Computed values

[DFT (r2SCAN)] Ba3SiGe2O9 (R-3m): hole conductivity effective mass (directional harmonic mean) = 2.187 m_0, Voigt–Reuss–Hill shear modulus = 80.50 GPa, VRH Young's modulus = 201.3 GPa, elastic constant C11 = 244.1 GPa, elastic constant C12 = 84.73 GPa, elastic constant C13 = 51.23 GPa
[r2SCAN+D3(BJ)] Bi2Sb4SeTe8 (C2/m), nanosheet, 1 layer: hole conductivity effective mass (directional harmonic mean) = 0.416 m_0
[vdW-DF2] NaF3 (R-3m) (remark: doubtful): hole conductivity effective mass (directional harmonic mean) = 5.192 m_0
[r2SCAN-L] ZrTeHI (R3m), nanosheet, 1 layer: hole conductivity effective mass (directional harmonic mean) = 0.709 m_0
[r2SCAN+D3(BJ)] uranyl fluoride (R-3m), nanosheet, 4 layers: hole conductivity effective mass (directional harmonic mean) = 4.920 m_0
[DFT (PBEsol)] Sr2RbCsCl6 (Cmmm) (remark: doubtful): hole conductivity effective mass (directional harmonic mean) = 1.527 m_0
[SCAN] ilmenite-type sodium manganese trichloride (remark: doubtful): hole conductivity effective mass (directional harmonic mean) = 4.281 m_0
[DFT (LDA)] AlGe2Sb (I-42d): hole conductivity effective mass (directional harmonic mean) = 0.073 m_0
[HISS] PdLiKCl6 (P312) (remark: doubtful): hole conductivity effective mass (directional harmonic mean) = 1.759 m_0
[DFT (PBEsol)] Cu2SiS3 (Cmc21): hole conductivity effective mass (directional harmonic mean) = 0.699 m_0
[DFT (r2SCAN)] HfZrSn2S8 (I-4m2): hole conductivity effective mass (directional harmonic mean) = 0.896 m_0
[r2SCAN+D3(BJ)] Sn3Ge2S5Se5 (Cm): hole conductivity effective mass (directional harmonic mean) = 0.546 m_0
[DFT (PBEsol)] CsHgBiF6 (P312) (remark: doubtful): hole conductivity effective mass (directional harmonic mean) = 5.155 m_0
[DFT (LDA)] WSTe (R3m), nanosheet, 1 layer: hole conductivity effective mass (directional harmonic mean) = 4.667 m_0
[optB86b-vdW] Bi3Sb3S2Te7 (P1), nanosheet, 1 layer: hole conductivity effective mass (directional harmonic mean) = 0.618 m_0
[DFT (r2SCAN)] BiSb5Se4S2Te3 (P1) (remark: doubtful): hole conductivity effective mass (directional harmonic mean) = 0.452 m_0